Compound  Symmetry  Case  Method  Remark  Result
CrF3(01-12), fivefold site  -  reaction Cr* + 3 F* + Hacac(g) → Cr vacancy + CrF2(acac)(g) + HF(g) at a top Cr atom (originally bonded to 5 F), periodic surface cell, 1.27 nm² in area  HSE06-D3(BJ)//r²SCAN+rVV10  r2SCAN+rVV10 missed its lab check on which materials etch; includes a rearrangement of the surface  overall reaction energy per atom removed 5.18 eV
rock-salt magnesium oxide  -  B dopant on a Mg site neighboring a Na dopant on a Mg site, most stable configuration of each charge state  DD-r²SCAN  not checked against measurements  relaxation volume (charge 0) 5.9 Å³; slope of the formation energy with tensile biaxial strain in the (001) plane (charge 0, minimum over orientations) -99 meV/%; slope of the formation energy with tensile biaxial strain in the (001) plane (charge 0, maximum over orientations) -79 meV/%; slope of the formation energy with tensile strain under uniaxial stress along [110] (charge 0, minimum over orientations) -77 meV/%; slope of the formation energy with tensile strain under uniaxial stress along [110] (charge 0, maximum over orientations) 3 meV/%
H at the Σ5 (210)[001] symmetric tilt grain boundary in fcc Al  -  interstitial solute, areal density 2.8 nm⁻²  DFT (r2SCAN)  -  shortest H-Al distance 1.79 Å; expansion normal to the boundary, relative to the clean one 0.11 Å
bixbyite indium oxide  Ia-3  Sn dopant on an In site neighboring an In vacancy defect, at In sites with 6 O neighbors (average 2.18 Å) and 6 O neighbors (average 2.19 Å), spin moment 1 μB in the -1 charge state and 0 μB in the -2 charge state, with the -2 charge state in a metastable structure  hybrid DFT (HSE06)  one charge is never the lowest (negative U); such values missed their lab check  relaxation energy (charge -1, from the geometry of charge -2) 0.86 eV; Huang Rhys factor (charge -1, from the geometry of charge -2) 25; effective phonon energy (charge -1, along the -1/-2 configuration coordinate) 30 meV; relaxation energy (charge -2, from the geometry of charge -1) 1.10 eV; Huang Rhys factor (charge -2, from the geometry of charge -1) 28; effective phonon energy (charge -2, along the -1/-2 configuration coordinate) 35 meV
(101)-oriented α-cristobalite SiO2 with a single-silanol surface concentration of 4.9 × 10¹⁴ cm⁻²  -  Ir atom (in a molecule with no bond to the surface; bonded to 9 C) of intact adsorbed (1,5-cyclooctadiene)(ethylcyclopentadienyl)iridium, adsorbed at an areal density of 0.61/nm²  r²SCAN on r²SCAN+rVV10 geometries  -  Bader charge of Ir (ground state) 0.47 e; Bader charge of Ir (with the core hole, counting its charge) 0.38 e; adsorbate's gain of Bader electrons with the core hole (which overstates the charge transfer) 0.06
Cl diffusion along the Σ3(112)[1-10] symmetric tilt GB in bcc W  -  -  RPBE  the same calculation in r2SCAN missed its lab check  migration barrier of the pair of substitutional Cl and a vacancy on W sites (along [11-1]) 2.50 eV
α-gallium nitride  -  Li dopant on a Ga site, charge -2, C3v symmetry, local vibrational mode: the 7th highest of 7, in a phonon gap  DFT (r2SCAN)  its lab check passed, but had no case like this  isotope shift of the harmonic wavenumber (⁶Li in place of ⁷Li at the defect's Li) 9.6 cm-1; isotope shift of the harmonic wavenumber (¹⁵N in place of ¹⁴N at an N 2.03 Å from the defect's Li) -3.1 cm-1
Ge on Ru's site in amorphous Ru46W28N26  -  mean over sites  DFT (r2SCAN)  not checked against measurements; a learned potential made the glass; only 1 site gave a value; sites were chosen for an easy hop of the host's atom  barrier to hop into a neighbouring Ru vacancy 0.12 eV; activation energy of the vacancy hop relative to Ru's own (barrier difference less binding) -0.83 eV
one N2 molecule on free-standing graphene with a divacancy  -  TS geometry for crossing the membrane  HSE06-D3(BJ) on r²SCAN+rVV10 geometries  bonds of the sheet break open; the gas bonds to the opening on its way, and may stay there; the molecule splits and forms again on the way; the molecule can also react with the sheet  size of the largest atomic moment that opposes the main one (in its PAW sphere) 0.45 μB; size of the largest atomic moment (in its PAW sphere) 0.46 μB
reaction TiF4* → TiF3* + F* on Al-terminated γ-TiAl(110) precovered with 3.7 CH3CH(CH2)CH3 per nm²  -  slab area 1.37 × 10⁻¹⁴ cm² per cell  r²SCAN+rVV10//rev-vdW-DF2  the same calculation in rev-vdW-DF2 missed its lab check on clean surfaces' barriers; the surface itself rearranges; may include a further rebuilding of the surface; any barrier to entering the layer is left out; the slab's lower magnetic state isn't used  energy of the transition state relative to the gas-phase reactant -1.39 eV
polar Pca2₁ phase of HfO2 with 3.12 cat.% La and H on 1.56% of anion sites  -  σ = 0, single SQS configuration, Hf31LaO63H  DFT (PBEsol)  not checked against measurements  Hill bulk modulus 214 GPa; Hill shear modulus 109 GPa
non-crystalline In–Ga–Zn oxide with [In]:[Ga]:[Zn] = 2:1:3  -  O atom (of those within 4 Å) whose 1s level changes most at interstitial H (charge -1)  LAK on r²SCAN geometries  such values missed their lab check; a learned potential made the glass; some sites aren't minima in HSE06; some sites include a lasting rearrangement of the glass; most sites probably have a lower form  size of the quadrupole coupling C_Q of ¹⁷O (mean over the 3 sites where it's bonded to 2 In and 1 Zn) 3.53 MHz; size of the quadrupole coupling C_Q of ¹⁷O (mean over the 3 sites where it's bonded to 1 In, 1 Ga and 1 Zn) 4.21 MHz; size of the quadrupole coupling C_Q of ¹⁷O (mean over the 3 sites where it's bonded to 1 In, 1 Ga and 2 Zn) 3.12 MHz; size of the quadrupole coupling C_Q of ¹⁷O (mean over the 3 sites where it's bonded to 1 In and 3 Zn) 1.56 MHz
H-containing amorphous SiBCN (8 at.% H, simulated as Si28B24N54C8H10)  -  reaction Si-N + HBr → Si-Br + H-N of one molecule with one Si-N bond, at one 1.67 Å bond picked as typical, with the attacked Si bonded to 3 N and 1 C, and the leaving N to 3 Si at angles of 124° and 140° to the bond, at the transition state  r²SCAN+rVV10  the glass is a bond-switching model; other bonds change too; the attacked bond doesn't fully break  imaginary wavenumber with the rest of the glass held still 513 cm-1; distance from the attacked Si to the leaving N 1.67 Å; distance from the attacked Si to the molecule's Br 2.28 Å; distance from the molecule's Br to the transferred H 1.59 Å; distance from the leaving N to the transferred H 1.76 Å
oxidative addition reaction IrCl3 + SiH2Cl2 → IrH(SiHCl2)Cl3 in the gas phase  -  -  ωB97X-D3(BJ)  a species has a lower, rearranged form; a species is a high-lying triplet, not what would really form  Si-H distance (broken bond, in the product) 1.97 Å; Si-H Mayer bond order (broken bond, in the product) 0.27; Ir-Si distance (new bond in the product) 2.40 Å; Ir-Si Mayer bond order (new bond in the product) 0.72; Ir-H distance (new bond in the product) 1.61 Å; Ir-H Mayer bond order (new bond in the product) 0.64
gas-phase reaction TaH2(CH3)Cl2 + H2 → TaH3Cl2 + CH4  -  -  PBE0-D3(BJ)//ωB97X-D3(BJ)  the same calculation in ωB97M-V missed its lab check on transition metals' reaction enthalpies  reaction enthalpy at 298 K -17.8 kJ/mol
the reaction Mo(CH2CHCH2)Cp(CO)2* + O* → MoCp(CO)2* + CH2CH(CH2)O* on Mo(321) precovered with 10.8 O per nm²  -  1.67 nm² cell  harmonic transition-state theory on r²SCAN+rVV10//rev-vdW-DF2  the same calculation in rev-vdW-DF2 missed its lab check on clean surfaces' barriers; an adsorbed state may be short-lived; it may split as it lands; the barrier may be far too high, as the path may not begin at the reactant's lowest pose; the surface itself rearranges; the program warned about an electronic state; the layer rearranges into a higher form than its reference, and a lower one may exist; the path's real top is probably higher; only an estimate, as no saddle converged; may be too fast, as any rise to the separated fragments isn't counted; further bonds break past the saddle  log10 of the forward rate constant in s⁻¹ (200 °C, per site at unit coverages) -36.2; log10 of the forward rate constant in s⁻¹ (300 °C, per site at unit coverages) -27.8; log10 of the forward rate constant in s⁻¹ (400 °C, per site at unit coverages) -21.9
wurtzite Zn0.67Mg0.33O(0001) film sandwiched between Al-terminated CoAl(001) electrodes under short-circuit conditions  -  8 cation planes thick, ordered alloy with zigzag chains of the rarer cation, CsCl-type CoAl strained to fit the film, single domain, planes counted from the interface that the polarization points away from  r²SCAN+rVV10  not checked against measurements; an interface reacted  density of states at the Fermi level in cation plane 7 0.011 per eV per cation; density of states at the Fermi level in cation plane 8 0.040 per eV per cation
cubic yttrium oxide  Ia-3  N dopant on an O site neighboring a H interstitial defect, charge -1, spin 1/2, about C1 symmetry, nucleus: Y with 6 O at 2.27 to 2.35 Å, 3.76 Å from the atom with the most spin  PBEsol on HSE06 geometries  this charge is never the stable one  net spin on the atom (in its Voronoi cell) 0.131 electrons
interface model of orthorhombic Hf0.5Zr0.5O2(100) on a-SiO2  -  Hf atom (bonded to 7 O at 1.98 to 2.68 Å and 1 H at 2.04 Å; bonded to the added H; 0.8 Å into the orthorhombic Hf0.5Zr0.5O2 from the interface) at an O vacancy with added H (charge +1; 0.8 Å into the orthorhombic Hf0.5Zr0.5O2 from the interface) in a stack  PBEsol ΔSCF on HSE06 geometries  atoms' shifts narrowly missed their lab check; one small model of the interface; the alloy is an ordered stand-in; the frozen core made Hf's shifts 21% too large in test molecules  core-level Hf 4f binding-energy shift (relative to the mean line inside the orthorhombic Hf0.5Zr0.5O2 without the defect) 0.62 eV; initial-state part of the Hf 4f shift (relative to the mean line inside the orthorhombic Hf0.5Zr0.5O2 without the defect) 0.56 eV; final-state (screening) part of the Hf 4f shift (relative to the mean line inside the orthorhombic Hf0.5Zr0.5O2 without the defect) 0.06 eV
clean Au(111)  -  ordered monolayer of the carboxylic acid C3H6O2 (R-COOH → RCOO* + ½ H2, R = ethyl), surface density 4.58 molecules per nm², 1 in each cell  rev-vdW-DF2  this kind of calculation missed its lab check; such changes were mostly too negative; without the herringbone reconstruction  change in work function on coating -0.90 eV
gaseous Fe(iPr-amd)2  -  name: bis(N,N'-diisopropylacetamidinato)iron  G0W0@ωB97X-D3(BJ)//ωB97X-D3(BJ)  not checked against measurements  binding energy of occupied level 13 (counted from the highest, with levels of like energy grouped) 10.9 eV; binding energy of occupied level 14 (counted from the highest, with levels of like energy grouped) 11.6 eV; binding energy of occupied level 15 (counted from the highest, with levels of like energy grouped) 11.6 eV; binding energy of occupied level 16 (counted from the highest, with levels of like energy grouped) 11.7 eV; binding energy of occupied level 17 (counted from the highest, with levels of like energy grouped) 11.8 eV; binding energy of occupied level 18 (counted from the highest, with levels of like energy grouped) 11.9 eV
α-alumina  R-3c  Li dopant on an Al site, charge -1, spin 1/2, about C1 symmetry, nucleus: O with 3 Al at 1.80 to 1.86 Å and 1 Li at 2.23 Å, 2.69 Å from the atom with the most spin  DD-PBE0 on HSE06 geometries  -  isotropic ¹⁷O hyperfine coupling a -4.41 MHz; axial ¹⁷O hyperfine coupling b (A∥ = a + 2b) -4.20 MHz; quadrupole coupling eQVzz/h of ¹⁷O 3.67 MHz; net spin on the atom (in its Voronoi cell) 0.021 electrons
clean Ge(001)-(2×1) surface  -  band of the symmetric C-H stretch of CH3 bonded to Si (one mode per cell) at the reacting site after the step SiH3CH3(g) → SiH2CH3* + H* (at the two atoms of one dimer (bare Ge and bare Ge)), computational cell 2.6 nm² in area  DFT (PBEsol)  the product may have lower forms  harmonic wavenumber 2949 cm-1
gaseous RuS3  -  name: ruthenium trisulfide  G0W0@ωB97X-D3(BJ)//ωB97X-D3(BJ)  not checked against measurements  binding energy of occupied level 1 (counted from the highest, with levels of like energy grouped) 9.4 eV; binding energy of occupied level 2 (counted from the highest, with levels of like energy grouped) 9.6 eV; binding energy of occupied level 3 (counted from the highest, with levels of like energy grouped) 10.4 eV; binding energy of occupied level 4 (counted from the highest, with levels of like energy grouped) 10.6 eV; binding energy of occupied level 5 (counted from the highest, with levels of like energy grouped) 12.3 eV; binding energy of occupied level 6 (counted from the highest, with levels of like energy grouped) 12.7 eV
InP (F-43m) with Ca on 1.56% of the In sites (3.1×10²⁰ cm⁻³)  -  periodic array of neutral dopants, at the undoped r2SCAN+rVV10 lattice, no spin-orbit coupling  DFT (r2SCAN)  the same calculation in HSE06 missed its lab check  theoretical change in the band gap (undoped host with as many holes in jellium) 0.006 eV; rise of the absorption edge (undoped host with as many holes in jellium) 0.219 eV; optical effective mass (undoped host with as many holes in jellium) 0.497 m_e; unscreened plasma energy (undoped host with as many holes in jellium) 0.922 eV
amorphous ternary oxide containing indium and zinc in a mole ratio of 1 to 5  -  O atom (bonded to 2 In and 2 Zn at 2.00 to 2.26 Å), defect-free, melt-quenched sample 4  LAK on r²SCAN geometries  such values missed their lab check; a learned potential made the glass  quadrupole coupling C_Q of ¹⁷O -2.57 MHz
rutile tin dioxide  P42/mnm  N dopant on an O site neighboring a Zn dopant on a Sn site, charge -2, spin 1/2, about C2v symmetry, nucleus: O with 3 Sn at 2.06 to 2.09 Å, 2.96 Å from the atom with the most spin, mean of 4 alike  PBEsol on HSE06 geometries  -  isotropic ¹⁷O hyperfine coupling a -1.49 MHz; axial ¹⁷O hyperfine coupling b (A∥ = a + 2b) -2.70 MHz; quadrupole coupling eQVzz/h of ¹⁷O 6.35 MHz; net spin on the atom (in its Voronoi cell) 0.015 electrons
oxidative addition reaction Ir(CH2CHCH2)(CO)2 + CH3OH → IrH(CH2CHCH2)(CH3O)(CO)2 in the gas phase  -  -  ωB97M-V//ωB97X-D3(BJ)  -  Eckart tunneling factor at the highest transition state (100 °C) 3.7; Eckart tunneling factor at the highest transition state (200 °C) 2.1; Eckart tunneling factor at the highest transition state (300 °C) 1.6; Eckart tunneling factor at the highest transition state (400 °C) 1.4
aminated monoclinic HfO2(001), with 3.8 bridging NH2 and 3.8 bridging OH per nm², then modified (NH2 replaced by Br: 0.9 per nm²)  -  recoil ejection of Br from the surface, Br bonded to 1 surface Hf atom and 0.19 Å lower than the highest atom, initial velocity along the outward normal, 1.06 nm² supercell, T = 0 K  r²SCAN molecular dynamics  not checked against measurements; it probably comes clear as an ion, and the cost of making it neutral is counted  outward kinetic energy left to the Br once it has escaped (estimated after a recoil of 5.912 eV) 0.09 eV
amorphous In-Ga-Zn oxide (In:Ga:Zn = 2:3:1)  -  O atom (bonded to 1 In, 1 Ga and 1 Zn; 3.39 Å from the defect) at an O vacancy (charge 0; the missing O was bonded to 2 Ga and 1 Zn; nearest metals Ga at 1.5 Å, Zn at 1.8 Å, In at 2.5 Å, Ga at 3.0 Å and Zn at 3.2 Å)  HSE06 on r²SCAN geometries  such values missed their lab check; a learned potential made the glass  quadrupole coupling C_Q of ¹⁷O 1.87 MHz
ordered In0.5Al0.5P  P-4m2  Cu dopant on an In site  r²SCAN with HSE06 band edges + a polaron self-interaction correction  such peaks were too low in GaN; this method missed its lab check on levels  emission peak if radiative (electron capture at charge -1) 0.89 eV
gaseous TaBr2  -  name: tantalum dibromide  binary-encounter-Bethe (BEB) theory on G0W0 levels//ωB97X-D3(BJ)  not checked against measurements; a ground state's spin is unsure  electron-impact ionization rate coefficient (Maxwellian electrons, kT = 2 eV) 8.6e-16 m³/s; electron-impact ionization rate coefficient (Maxwellian electrons, kT = 3 eV) 5.6e-15 m³/s; electron-impact ionization rate coefficient (Maxwellian electrons, kT = 5 eV) 3e-14 m³/s; electron-impact ionization rate coefficient (Maxwellian electrons, kT = 10 eV) 1.3e-13 m³/s